{"compound": "Br₄FeLi", "space_group": "I4̄", "method": "DFT-r2SCAN", "net spin moment [Bohr magnetons per atom]": 0.83}